{"formula": "wurtz-kesterite Ag2FeSiS4", "xc": "DFT (r2SCAN)", "maximum spin polarization of the current over all directions [%]": 0.0, "maximum altermagnetic splitting ΔE_max [eV]": 0.00, "mean altermagnetic spin-splitting energy ⟨ΔE⟩ [eV]": 0.000, "energy gain of the most stable altermagnetic configuration over the lowest non-altermagnetic one [meV per magnetic atom]": -1.3}
{"formula": "Cs3Pb3Bi", "sg": "P21/m", "xc": "DFT (r2SCAN)", "ρ_calc [g cm⁻³]": 5.61, "cohesion energy [eV atom⁻¹]": 2.25}
{"formula": "LiFe(SeO3)2", "sg": "I-42d, tetragonal", "xc": "r2SCAN+U", "formation energy per atom [eV atom⁻¹]": -1.4}
{"formula": "Zn2Ru5Se10S2", "sg": "Pmn21, orthorhombic", "xc": "DFT (r2SCAN)", "magnetization M [μB per atom]": 0.0}
{"formula": "Sn2(BF4)F3", "sg": "Ccc2, orthorhombic", "xc": "r2SCAN+rVV10", "formation energy per atom [eV atom⁻¹]": -2.7}
{"formula": "NdMnReO6", "sg": "P21, monoclinic", "xc": "DFT (r2SCAN)", "volume per atom [Å3/atom]": 13}
{"formula": "CrBrCl2", "sg": "C2/m, monoclinic", "xc": "r2SCAN+U+rVV10", "formation energy per atom [eV atom⁻¹]": -1.3}
{"formula": "MgPd2Si2", "sg": "I4/mmm, tetragonal", "xc": "DFT (r2SCAN)", "volume per atom [Å3/atom]": 16}
{"formula": "Na2Ni2O4I", "sg": "P2/m, monoclinic", "xc": "DFT (r2SCAN)", "remark": "the magnetic order is undecided", "largest site-resolved magnetic moment [μB]": 0.82, "magnetisation μ_0M [T]": 0.09, "min(E_non-FM) − E_FM [meV per magnetic atom]": 1}
{"formula": "KCuMnS2", "sg": "Cmmm", "xc": "DFT (PBE)", "largest site-resolved magnetic moment [μB]": 3.30, "magnetisation μ_0M [T]": 0.00, "min(E_non-FM) − E_FM [meV per magnetic atom]": -549}
{"formula": "BaTaO2F3", "sg": "P4/nmm", "xc": "r2SCAN+rVV10", "bulk modulus B [GPa]": 84}
{"formula": "KCaZr2F11", "sg": "P-1, triclinic", "xc": "DFT (r2SCAN)", "formation energy per atom [eV atom⁻¹]": -4.0}
{"formula": "CaPt2Ge2", "sg": "I4/mmm, tetragonal", "xc": "DFT (r2SCAN)", "magnetization M [μB per atom]": 0.0}
{"formula": "Ag2FeF6", "sg": "P21, monoclinic", "xc": "r2SCAN+U", "magnetization M [μB per atom]": 0.4}
{"formula": "EuCr2O4", "sg": "P21/m, monoclinic", "xc": "r2SCAN+U", "largest site-resolved magnetic moment [μB]": 6.61, "magnetisation μ_0M [T]": 0.00, "min(E_non-FM) − E_FM [meV per magnetic atom]": -37}
{"formula": "BaCe2VN5", "sg": "Immm, orthorhombic", "xc": "DFT (r2SCAN)", "bulk modulus B [GPa]": 165}